Formula & Method & Remark & Energy of reaction with all species adsorbed separately [eV] \\
\hline
surface step Co(CH$_{3}$N(CH$_{3}$)CH$_{2}$CHN(CH$_{3}$)CH$_{3}$)Cl$_{2}$* → CoCl$_{2}$* + CH$_{3}$N(CH$_{3}$)CH$_{2}$CHN(CH$_{3}$)CH$_{3}$* on the Co(0001) surface & rev-vdW-DF2 & this method puts whole depositions too far uphill & -0.73 \\
Ru(CH$_{3}$)Cl(CO)$_{3}$(a) → RuCl(CO)$_{3}$(a) + CH$_{3}$(a), RuAl(110), Al/Ru termination & optB88-vdW//rev-vdW-DF2 & this method puts whole depositions too far uphill & -0.01 \\